HSE06 on r²SCAN geometries run on amorphous indium gallium zinc oxide with an atomic ratio of In:Ga:Zn = 1:4:1, O atom (bonded to 2 Ga and 1 Zn; to 2 Ga and 2 Zn without the defect; 2.93 Å from the defect) at an O vacancy holding two H (charge 0; as two H on metals; the missing O was bonded to 1 In, 1 Ga and 1 Zn; nearest metals Zn at 2.1 Å, Ga at 2.2 Å, In at 2.6 Å, Ga at 2.8 Å and Zn at 3.1 Å) (remark: such values missed their lab check; a learned potential made the glass) finished: ¹⁷O quadrupole coupling C_Q (eQV_zz/h) = 4.95 MHz
HSE06 hybrid DFT run on C_2O≡Si• center near the SiO2/3C-SiC(001) interface, 0.8 Å into the 3C-SiC from interface 2 (remark: one site in one model; shallow levels aren't counted) finished: stable charge with the Fermi level at the VBM of 3C-SiC = 1 e, stable charge with the Fermi level at the CBM of 3C-SiC = 0.00 e
r²SCAN+rVV10 run on Al2SbAs (P-4m2), cobalt interstitial defect, an ordered alloy finished: Bader charge of the Co atom in charge state +1 = 0.17 e
B3LYP-D4/C-PCM run on the intermediate in the aqueous cleavage of the Si-H bond of SiH(SiH3)F-H (a cluster model of silicon) by F⁻, 3 further explicit waters, etchant at 1 mol/L, associative path; at this point: adduct finished: length of the Si–H bond to the leaving group = 1.485 Å